Computed values

Task: estimate the r²SCAN result for the barium aluminum germanide BaAlGe (#187).
Answer: temperature derivative of thermal pressure in the a direction at 300 K 1.8 MPa/K, thermal pressure coefficient along the b axis at 300 K 1.8 MPa/K and temperature derivative of thermal pressure in the c direction at 300 K 3.7 MPa/K